With LDA, we obtain for Fe7Sn (I4/mmm) a cell volume per atom of 11.5 Å³ per atom.